{"formula": "Pt2Li3", "sg": "No. 139", "xc": "MACE-MPA-0 (machine-learned potential)", "remark": "doubtful: it relaxed to a cell whose proportions differ from the given one's by over 8%", "C44 [GPa]": 35.43, "Voigt-Reuss-Hill Poisson ratio ν_VRH": 0.260, "polycrystalline longitudinal sound velocity [km/s]": 3.227, "shear sound speed (polycrystalline) [km/s]": 1.838, "Debye temperature from elastic constants [K]": 249.9}
{"formula": "Cd6Zn2Se5Te3", "sg": "No. 156", "xc": "Stillinger-Weber (force field)", "C44 [GPa]": 22.66, "Voigt-Reuss-Hill Poisson ratio ν_VRH": 0.290, "polycrystalline longitudinal sound velocity [km/s]": 3.820, "shear sound speed (polycrystalline) [km/s]": 2.077, "Debye temperature from elastic constants [K]": 225.8}
{"formula": "TlIF6", "sg": "No. 166", "xc": "PET-MAD-S 1.6 (machine-learned potential)", "C44 [GPa]": 4.27, "Voigt-Reuss-Hill Poisson ratio ν_VRH": 0.331, "polycrystalline longitudinal sound velocity [km/s]": 2.292, "shear sound speed (polycrystalline) [km/s]": 1.153, "Debye temperature from elastic constants [K]": 146.4}
{"formula": "Cu2AuGaSe4", "sg": "I-42m", "xc": "PET-MAD-S 1.6 (machine-learned potential)", "C44 [GPa]": 27.21, "Voigt-Reuss-Hill Poisson ratio ν_VRH": 0.377, "polycrystalline longitudinal sound velocity [km/s]": 3.740, "shear sound speed (polycrystalline) [km/s]": 1.660, "Debye temperature from elastic constants [K]": 198.2}
{"formula": "Rb2LiAuH6", "sg": "No. 139", "xc": "PET-MAD-S 1.6 (machine-learned potential)", "C44 [GPa]": 17.00, "Voigt-Reuss-Hill Poisson ratio ν_VRH": 0.168, "polycrystalline longitudinal sound velocity [km/s]": 2.923, "shear sound speed (polycrystalline) [km/s]": 1.847, "Debye temperature from elastic constants [K]": 240.8}
{"formula": "MnS", "sg": "P42/mnm", "xc": "PET-OMat-S (machine-learned potential)", "remark": "not the ground state", "C44 [GPa]": 13.73, "Voigt-Reuss-Hill Poisson ratio ν_VRH": 0.350, "polycrystalline longitudinal sound velocity [km/s]": 4.853, "shear sound speed (polycrystalline) [km/s]": 2.330, "Debye temperature from elastic constants [K]": 271.8, "measured": "MnS (NaCl type, Fm-3m): Debye temperature 419 K (from elastic constants)"}
{"formula": "Sr2CoH5", "sg": "No. 107", "xc": "MACE-MPA-0 (machine-learned potential)", "C44 [GPa]": 26.02, "Voigt-Reuss-Hill Poisson ratio ν_VRH": 0.253, "polycrystalline longitudinal sound velocity [km/s]": 4.715, "shear sound speed (polycrystalline) [km/s]": 2.712, "Debye temperature from elastic constants [K]": 383.0}
{"formula": "MgPtO3", "sg": "No. 182", "xc": "MACE-MPA-0 (machine-learned potential)", "C44 [GPa]": 28.83, "Voigt-Reuss-Hill Poisson ratio ν_VRH": 0.318, "polycrystalline longitudinal sound velocity [km/s]": 4.961, "shear sound speed (polycrystalline) [km/s]": 2.565, "Debye temperature from elastic constants [K]": 376.6}
{"formula": "RbKHgTe", "sg": "F-43m", "xc": "GGA-PBEsol", "C44 [GPa]": 12.29, "Voigt-Reuss-Hill Poisson ratio ν_VRH": 0.257, "polycrystalline longitudinal sound velocity [km/s]": 2.367, "shear sound speed (polycrystalline) [km/s]": 1.354, "Debye temperature from elastic constants [K]": 135.8}
{"formula": "MgAl2ZrO6", "sg": "No. 164", "xc": "SevenNet-0 (machine-learned potential)", "C44 [GPa]": 92.40, "Voigt-Reuss-Hill Poisson ratio ν_VRH": 0.329, "polycrystalline longitudinal sound velocity [km/s]": 7.968, "shear sound speed (polycrystalline) [km/s]": 4.021, "Debye temperature from elastic constants [K]": 606.2}
{"formula": "WCu3Al2", "sg": "P63/mmc", "xc": "SevenNet-0 (machine-learned potential)", "C44 [GPa]": 16.72, "Voigt-Reuss-Hill Poisson ratio ν_VRH": 0.407, "polycrystalline longitudinal sound velocity [km/s]": 4.325, "shear sound speed (polycrystalline) [km/s]": 1.716, "Debye temperature from elastic constants [K]": 243.4}
{"formula": "CsNa2Sb", "sg": "No. 225", "xc": "LDA", "C44 [GPa]": 8.20, "Voigt-Reuss-Hill Poisson ratio ν_VRH": 0.285, "polycrystalline longitudinal sound velocity [km/s]": 2.990, "shear sound speed (polycrystalline) [km/s]": 1.641, "Debye temperature from elastic constants [K]": 174.8}